We ran r2SCAN meta-GGA on an O atom (bonded to 2 Hf at 1.92 to 1.96 Å with an angle of 110°; 2.4 Å into the monoclinic HfO2(001) from the electrode's outer plane) in a stack of TaC(001)/m-HfO2(001)/TaC(001) MIM structure (remark: one small model of the interface) and found that its O Bader charge (ground state) is -1.27 e and its electron gain on the core-hole atom in bands within about 1 eV of the Fermi level is 0.00.
When the (O_i + As_Si) complex in alpha-quartz SiO2 (P3221, no. 154) (defect charge of +1) is calculated with r2SCAN meta-GGA, the atoms-in-molecules (AIM) charge of one oxygen atom 4.0 Å from the defect's center is -1.61 e.
When the (O_i + Zr_In) complex in bixbyite In2O3 (charge +1, on the In site with 6 O at 2.13 to 2.23 Å, atom: O with 1 O at 1.48 Å, 1 Zr at 2.14 Å and 2 In at 2.18 to 2.30 Å, bonded to the defect's own O) is calculated with r2SCAN meta-GGA, the net Bader charge on O in the ground state is -0.73 e and the change in O Bader charge relative to the perfect crystal is 0.56 e.
We ran r²SCAN on r²SCAN+rVV10 geometries on an O atom (bonded to H and C, and to Ru of the surface; donating an H bond to O) of intact adsorbed hexafluoroacetylacetone (enol) on bare Ru(0001) (coverage 0.99 per nm²) and found that its O Bader charge (ground state) is -1.16 e, its final-state Bader charge of O, including the core-hole charge is -0.77 e and its ΔN_Bader of the adsorbate (core-hole state minus ground state, overestimates charge transfer) is 0.66.
When N on O's site next to a vacancy of O in HfZrO4 (Pc) (polar orthorhombic phase, Hf and Zr in alternate (001) planes, charge -1, on the O site with 2 Hf at 2.12 to 2.24 Å and 2 Zr at 2.15 to 2.26 Å and the O site with 2 Hf at 2.13 to 2.25 Å and 2 Zr at 2.13 to 2.26 Å) is calculated with r2SCAN meta-GGA, the atoms-in-molecules (AIM) charge of one oxygen atom 3.9 Å from the defect's center is -1.34 e, the atoms-in-molecules (AIM) charge of one oxygen atom 4.9 Å from the defect's center is -1.33 e and the atoms-in-molecules (AIM) charge of one oxygen atom 5.1 Å from the defect's center is -1.32 e.
We ran r²SCAN on r²SCAN+rVV10 geometries on a surface O atom (bonded to 2 Hf, and to Mo of the adsorbate; 0.1 Å above the adsorbate-free surface's top heavy atom) beside reacted MoO2Cl2 (split into ClMoO2 (on Hf and O) and Cl (on Hf)) on bare monoclinic HfO2(001) (coverage 0.95 per nm²) (remark: the surface is metastable, as it has a lower form; other products may be lower) and found that its O Bader charge (ground state) is -1.21 e and its final-state Bader charge of O, including the core-hole charge is -0.77 e.
We ran r²SCAN on r²SCAN+rVV10 geometries on a surface O atom (bonded to 3 Al; accepting an H bond from O; 2.9 Å below the adsorbate-free surface's top heavy atom) beside intact adsorbed GaCl3 on non-crystalline Al2O3 carrying 7.2 OH per nm² of surface (0.90 nm⁻² coverage) (remark: one small patch, and a learned potential made the glass; the surface is metastable, as it has a lower form; a bond of the surface opens) and found that its O Bader charge (ground state) is -1.64 e and its final-state Bader charge of O, including the core-hole charge is -0.94 e.
When an added oxygen atom in amorphous W4N (individual cell, minimum-energy site, local environment: W at 2.05, 2.06, 2.10, 2.16 Å) is calculated with r2SCAN meta-GGA (remark: a learned potential made the glass), the QTAIM charge on O is -1.22 e, the approximate V̄_O per atom is 7.0 Å3 and the maximum host-atom displacement (N atom) is 0.42 Å.
We ran r2SCAN meta-GGA on O_i in Mo3Al (Pm-3n, no. 223) (ground-state configuration, O adjacent to 1 Al and 3 Mo) and found that its net Bader charge of oxygen is -1.38 e and its O Bader volume is 8.6 Å3.
We ran r2SCAN meta-GGA on an added oxygen atom in amorphous Ti42Si8N50 (in one cell, at the highest saddle of the easiest endless path, with nearby atoms Ti 1.88, Ti 2.02, Si 2.25 Å away) (remark: a learned potential made the glass) and found that its QTAIM charge on O is -1.26 e, its approximate V̄_O per atom is 3.0 Å3 and its maximum host-atom displacement (N atom) is 3.01 Å.
We ran r2SCAN meta-GGA on an O atom (bonded to 2 Mo at 2.15 to 2.27 Å and 2 Hf at 2.17 to 2.21 Å; 1.6 Å into the monoclinic HfO2(010) from the electrode's outer plane) in a stack of monoclinic HfO2(010) between Mo(110) electrodes (remark: one small model of the interface) and found that its O Bader charge (ground state) is -1.33 e and its electron gain on the core-hole atom in bands within about 1 eV of the Fermi level is -0.02.
We ran r²SCAN on r²SCAN+rVV10 geometries on a surface O atom (bonded to H and Zn, and to Ga of the adsorbate; 0.5 Å above the adsorbate-free surface's top heavy atom) beside the adsorbed product of the step O-GaEt2* + H2O → O-GaEt(OH)* + C2H6 (earlier: GaEt3 binds at O-H and loses Et as C2H6) on hydroxylated wurtzite ZnO(0001) (5.6 bridging OH/nm²) (0.92 nm⁻² coverage) (remark: the slab has an unscreened polarization field; the product may have lower forms) and found that its O Bader charge (ground state) is -1.31 e and its final-state Bader charge of O, including the core-hole charge is -0.85 e.
We ran r²SCAN on r²SCAN+rVV10 geometries on an O atom (in OH; bonded to H, and to Si of the surface; donating an H bond to O) of reacted O3 (split into OH (with H from the slab, on Si) and HO2 (with H from the slab, on Si)) on 4H-SiC(0001), with one H on each top Si atom (coverage 1.02 per nm²) (remark: other products may be lower) and found that its O Bader charge (ground state) is -1.45 e, its final-state Bader charge of O, including the core-hole charge is -1.03 e and its ΔN_Bader of the adsorbate (core-hole state minus ground state, overestimates charge transfer) is 0.21.
We ran r²SCAN on r²SCAN+rVV10 geometries on an O atom (in O3Ru; bonded to Ru) of reacted RuO4 (split into O3Ru (on Rh) and O (on Rh)) on clean Rh(111) (1.01 nm⁻² coverage) (remark: other products may be lower) and found that its O Bader charge (ground state) is -0.61 e, its final-state Bader charge of O, including the core-hole charge is -0.51 e and its ΔN_Bader of the adsorbate (core-hole state minus ground state, overestimates charge transfer) is 0.94.
We ran r2SCAN meta-GGA on O on N's site next to O on N's site in Si2N2O (Cmc21) (charge -2, atom: O with 2 Si at 1.63 to 1.74 Å, part of the defect) (remark: the vacancy's electrons may be shared out unevenly) and found that its net Bader charge on O in the ground state is -1.60 e and its change in O Bader charge relative to the perfect crystal is 0.04 e.
We ran r2SCAN meta-GGA on Mg_Zn in InGaZnO4 (P2/m, no. 10) (Ga/Zn row ordering, q = 0) and found that its mean QTAIM charge q(O) of 4 atoms 2.0 Å from the centre of the defect is -1.37 e, its atoms-in-molecules (AIM) charge of one oxygen atom 2.2 Å from the defect's center is -1.34 e, its mean QTAIM charge q(Ga) of 2 atoms 3.1 Å from the centre of the defect is 1.92 e, its atoms-in-molecules (AIM) charge of one zinc atom 3.2 Å from the defect's center is 1.33 e, its mean QTAIM charge q(Zn) of 2 atoms 3.3 Å from the centre of the defect is 1.33 e and its mean QTAIM charge q(Ga) of 4 atoms 3.3 Å from the centre of the defect is 1.92 e.
When C_i in monoclinic ZrO2 (defect charge of +2) is calculated with r2SCAN meta-GGA, the atoms-in-molecules (AIM) charge of one oxygen atom 3.3 Å from the defect's center is -1.35 e, the mean QTAIM charge q(Zr) of 2 atoms 3.3 Å from the centre of the defect is 2.66 e, the atoms-in-molecules (AIM) charge of one oxygen atom 3.4 Å from the defect's center is -1.36 e, the atoms-in-molecules (AIM) charge of one oxygen atom 4.2 Å from the defect's center is -1.34 e and the atoms-in-molecules (AIM) charge of one oxygen atom 4.4 Å from the defect's center is -1.33 e.
We ran r2SCAN meta-GGA on an O atom (bonded to 4 Hf at 2.12 to 2.25 Å; 4.4 Å into the monoclinic HfO2(010) from the electrode's outer plane) in a stack of W(110)/m-HfO2(010)/W(110) stack with 5.6 extra O atoms per nm² (remark: one small model of the interface) and found that its O Bader charge (ground state) is -1.37 e and its electron gain on the core-hole atom in bands within about 1 eV of the Fermi level is 0.00.
When O interstitial at the (112) CTB in Nb (Im-3m, no. 229) (translated along the interface relative to the ideal geometry) is calculated with r2SCAN meta-GGA, the QTAIM charge of O at the energetically most favorable site in the fault is -1.37 e, the distance between oxygen and its closest atom at the energetically most favorable site in the fault is 2.006 Å, the net atomic charge of O from Bader analysis, far from the fault is -1.38 e, the O nearest-neighbour distance far from the fault plane is 2.021 Å and the relaxation volume at a bulk-like site far from the fault plane is 7.7 Å3.
We ran r2SCAN meta-GGA on the (H_i + F_O) complex in anatase TiO2 (I41/amd, no. 141) (defect charge of +2) and found that its atoms-in-molecules (AIM) charge of one oxygen atom 2.0 Å from the defect's center is -1.33 e, its atoms-in-molecules (AIM) charge of one oxygen atom 2.1 Å from the defect's center is -1.18 e, its atoms-in-molecules (AIM) charge of one oxygen atom 2.2 Å from the defect's center is -1.18 e, its mean QTAIM charge q(Ti) of 2 atoms 2.4 Å from the centre of the defect is 2.33 e, its atoms-in-molecules (AIM) charge of one oxygen atom 2.7 Å from the defect's center is -1.18 e and its mean QTAIM charge q(Ti) of 2 atoms 2.9 Å from the centre of the defect is 2.32 e.
We ran r²SCAN on r²SCAN+rVV10 geometries on an O atom (in C10H14IrO4; bonded to C and Ir; one of 4 alike) of the adsorbed product of the step N-H* + Ir(acac)3 → N-Ir(acac)2* + Hacac on (0001) surface of β-Si3N4 with NH2 and NH coverages of 6.0 and 6.0 nm⁻² (0.67 nm⁻² coverage) (remark: the product may have lower forms; less sure, as electrons probably drifted into a level that the hole pulls down) and found that its final-state Bader charge of O, including the core-hole charge is -0.70 e and its ΔN_Bader of the adsorbate (core-hole state minus ground state, overestimates charge transfer) is 0.18.
We ran r2SCAN meta-GGA on the (V_O + V_O) complex in bromellite (BeO) (charge +2, atom: O with 5 Be at 1.65 to 2.06 Å, 2.6 Å from the defect) (remark: the vacancy's electrons may be shared out unevenly) and found that its net Bader charge on O in the ground state is -1.76 e and its change in O Bader charge relative to the perfect crystal is -0.04 e.
When an O atom (bonded to H and O, and to Si of the surface) of intact adsorbed H2O2 on bare Si(100), with buckled dimers (p(2×2)) (coverage 0.85 per nm²) is calculated with r²SCAN on r²SCAN+rVV10 geometries (remark: at best metastable, as a reacted form is lower), the O Bader charge (ground state) is -0.83 e.
We ran r2SCAN meta-GGA on F_O in zircon-type ZrSiO4 (defect charge of +1) and found that its atoms-in-molecules (AIM) charge of one oxygen atom 4.4 Å from the defect's center is -1.48 e.